Simulation summary

Calculations on the etch step (*O)SiF3 + HF(g) + NH3(g) → *OH + NH3(g) + SiF4(g) (HF breaking the last Si-O back bond, with NH3 as the proton's relay; once the site has reacted with 2 HF) on amorphous SiO2 slab with an areal density of 4.1 OH per nm² (Si site with initial d(Si–F) = 1.57, 1.57, 1.57 Å and d(Si–O) = 1.59 Å, 1.45 nm² supercell) with ωB97M-V//r2SCAN+rVV10 with a CCSD(T) cluster correction (remark: r2SCAN+rVV10 missed its lab check on barriers; a higher saddle may lie on the way; a lower path may exist; one patch of a glass that a learned potential made; one site of one small amorphous model; the saddle covers only a later part of the step; the saddle may be that of another motion; the surface is metastable, as it has a lower form) yield an E_TS − E_IS of 0.87 eV and a largest cumulative energy rise from any state to a later one on the reaction and desorption pathway of 1.62 eV.